DFT results

We ran HSE on the H interstitial (Hᵢ) in β-SrAl₂O₄ (space group P6₃, no. 173) and found that its transition level (-1/+1) above Ev is 4.02 eV and its transition level (-1/+1) below Ec is 1.81 eV.
We ran r²SCAN on a neutral N-site vacancy (VN) in β-Ge₃N₄ (Wyckoff position 6h (0.33, 0.3, 0.25), in the N-rich limit) and found that its formation energy E_f is 3.08 eV.
When MgSnAsP (space group I2₁2₁2₁, no. 24) is calculated with r2SCAN+rVV10, the ΔE_hull is 3 meV/atom, the cohesive energy of the solid is 3.37 eV/atom, the mass per unit volume is 3.97 g/cm3 and the formation energy per atom including spin-orbit coupling is -0.399 eV/atom.
We ran HSE on LiSiB₆(001) surface (space group Cmce, no. 64) (LiB₂ termination above B, from the bulk band edges) and found that its E_vac − E_CBM is 3.37 eV.
We ran r²SCAN on LiSr₂Fe₂N₃(110) surface (space group C2/c, no. 15) (a half layer of N termination above LiSrFe) and found that its bulk CBM minus lowest unoccupied surface-state energy is 0.43 eV and its scalar surface stress ½ Tr f (positive if tensile) is -0.2 N/m.
When a N-on-O substitution (NO) in BaZn₂(AsO₄)₂ (space group P2₁/c, no. 14) (reduced coordinates (0.24, 0.08, 0.82), position 4e) is calculated with r2SCAN with HSE06 band edges, the donor level (0/+1) above Ev is 1.04 eV, the donor level (0/+1) below Ec is 4.16 eV, the acceptor level (-1/0) above Ev is 2.81 eV and the acceptor level (-1/0) below Ec is 2.38 eV.
When a (010) slab of Pb₆O₄(BO₃)(NO₃) (space group Pmmn, no. 59) (Pb termination above Pb and 2 O, from the bulk band edges) is calculated with HSE, the ionization potential is 5.23 eV.
We ran r²SCAN on the (011) surface of W2CoB2 (space group Immm) (ending in half a plane of Co over WB) and found that its surface energy σ is 3.98 J m-2.
When As on Si's site next to C on O's site in alpha-quartz SiO2 (space group P3221) is calculated with PBE0 (remark: As_Si–C_O can rearrange into a lower defect; the host may rearrange around As_Si–C_O(+2)), the binding energy Eb (As_Si[+1] + C_O[+1] → (As_Si–C_O)[+2], isolated defects minus complex) is 1.19 eV.
We ran r2SCAN with HSE06 band edges on Zn on In's site in corundum-type In2O3 (space group R-3c) and found that its unpaired-spin count for q = 0 is 1 and its unpaired-spin count for q = -1 is 0.00.
When the (001) surface of Sr4Mg3Ag (space group P4/mmm) (ending in Mg over Sr, Mg, Sr and Ag and, on the other side, ending in Sr over Mg, Sr and Ag) is calculated with r²SCAN, the averaged surface energy E_surf is 0.63 J m-2 and the average isotropic surface stress (positive = tensile) is 0.6 N/m.
We ran r²SCAN on Y₂RhSi₂(001) surface (space group C2/m, no. 12) (Y termination above Si) and found that its surface energy σ is 1.30 J m-2.